Simulation summary

According to PBEsol, a neutral Nb interstitial in C3Nb2Ta4 (P31m) (relative to the pure elements, supercell of 27 atoms) has a defect formation energy of 7.19 eV.
According to r²SCAN, InMg2NaSe4(100) surface (I-42m) (slab thickness = 15.6 Å) has an E_vac − E_VBM of 5.71 eV.